DFT results

According to GGA-PBEsol, the (010) surface of NiZnS4 (P21/c) (11.4 Å film) has a work function of 4.9 eV. According to r²SCAN+SOC, the PdPb$_2$(101) surface (I4/mcm, #140) (thickness t = 6.8 Å) has a work function of 4.0 eV.